Q: What does MACE-MPA-0 (machine-learned potential) give for a neutral titanium vacancy (VTi) (site 3 of 3) in TaTi5O12 (C2/m, no. 12) (vs. pure elements, 36 atoms/cell)?
A: The formation energy E_f is 8.16 eV.

Task: estimate the HSE result for a (111)-oriented film of Ni6Zn2N (thickness ≈ 12 Å, indices referred to the ordered cell).
Answer: work function φ 5.26 eV

Q: What does r²SCAN+SOC give for the (100) face of Au4AgSn (C2/m, no. 12) (9.6 Å thick) (remark: doubtful: it includes the strain energy of another functional's geometry)?
A: The surface energy σ is 0.71 J/m².

Task: estimate the r²SCAN result for the (001) face of TiAs (P213, no. 198) (10.0 Å thick).
Answer: average nearest-neighbor distance 2.553 Å, distance between the top and bottom atomic planes of the slab 8.988 Å and minimum distance between any two atoms 2.504 Å

Task: estimate the GGA-PBEsol result for the (010) face of GdO2 (C2/m, no. 12) (3.9 Å thick).
Answer: magnetic moment 2.33 μB/atom

Task: estimate the PET-MAD-S 1.6 (machine-learned potential) result for the (110) face of MgLaCuZn (F-43m, no. 216) (4.9 Å thick).
Answer: surface energy σ 0.92 J/m²

Task: estimate the HSE result for PrNi2In (Pmma, no. 51).
Answer: magnetic moment 0.53 μB/atom

Task: estimate the r²SCAN result for the (100) face of YSc2Sb3 (I4/mmm, no. 139) (8.4 Å thick).
Answer: surface energy σ 1.05 J/m²

Q: What does r²SCAN+rVV10 give for a neutral manganese vacancy (Vac_Mn) (next to 3 Mn, 5 Ru and 6 V) in V2Mn3Ru3 (R3m, no. 160) (vs. pure elements, 32 atoms/cell) (remark: doubtful)?
A: The formation energy E_f is 1.66 eV.

Q: What does r²SCAN give for a neutral Co-on-Ir antisite (site 1 of 3) in Ir5Co3 (Cmmm) (32-atom cell, Ir-rich)?
A: The formation energy E_f is -0.01 eV.

Task: estimate the optB88-vdW result for a neutral Ru vacancy in V3Ru (Fm-3m) (32-atom cell, Ru-rich) (remark: doubtful: it includes the strain energy of another functional's geometry).
Answer: formation energy E_f 4.22 eV

Q: What does GGA-PBEsol give for the (110) face of Ge3C2 (Imm2, no. 44) (11.4 Å thick)?
A: The conduction band minimum below the vacuum level is 4.42 eV.

Task: estimate the r²SCAN+SOC result for the (110) surface of HfSnS3Se (Imm2) (10.4 Å film) (remark: doubtful: it includes the strain energy of another functional's geometry).
Answer: surface energy σ 0.40 J/m²

Q: What does GGA-PBEsol give for the (10-11) face of SrPtO3 (R-3, no. 148) (9.2 Å thick)?
A: The ionization energy is 5.00 eV.

Q: What does GGA-PBEsol give for phosphorus replacing tellurium (PTe) (next to 1 Cd and 3 Zn) in ordered Mg0.25Cd0.5Zn0.25Te (R3m, no. 160) (sublattice concentration 1/16)?
A: The substitution energy E_sub is 1.48 eV.

Q: What does r²SCAN give for the neutral hydrogen interstitial (H_i) in La2PtSi2 (C2/m, no. 12) (vs. pure elements, 30 atoms/cell)?
A: The formation energy E_f is -0.70 eV.

Task: estimate the LDA result for Sc2ZrCoCu2Al3 (Amm2, no. 38).
Answer: theoretical VBM–CBM gap 0.00 eV

Task: estimate the BEEF-vdW result for the (110) face of RhCo (P4mm, no. 99) (7.4 Å thick).
Answer: magnetic moment 1.23 μB/atom

Task: estimate the GGA-PBEsol result for a (100)-oriented film of Fe2Pd3Ni (~12 Å thick ({112} of the parent tetragonal lattice), outermost Fe replaced by Ru).
Answer: average nearest-neighbor distance 2.568 Å, thickness d from the bottommost to the topmost atom 10.48 Å and minimum distance d_min from a substitution site to any atom in the rest of the slab 2.491 Å

Q: What does TM give for Cu substituting for Pt (site 1 of 4) in Pt9Zn2Sn (P4/mmm) (1 in 18) (remark: doubtful: it includes the strain energy of another functional's geometry)?
A: The substitution energy E_sub is 0.09 eV.

Task: estimate the PBEsol+DMFT result for Ni5GaAs (P4/mmm, no. 123).
Answer: largest screened d-shell local moment in the paramagnetic phase 0.052 Bohr magnetons and maximum short-time (τ = 0) d-shell moment 0.999 Bohr magnetons

Q: What does HISS give for the (110) surface of Mo2IrCo (P4/mmm) (7.6 Å film)?
A: The theoretical VBM–CBM gap is 0.00 eV.

Q: What does PBEsol+D3(BJ) give for the (101) face of Ba2Ag (I4/mmm, no. 139) (11.7 Å thick)?
A: The work function φ is 2.37 eV.

Q: What does r²SCAN give for the (100) face of LaCuNiGe2 (P4/nmm, no. 129) (6.3 Å thick)?
A: The average nearest-neighbor distance is 2.526 Å, the distance between the top and bottom atomic planes of the slab is 4.486 Å and the minimum distance between any two atoms is 2.318 Å.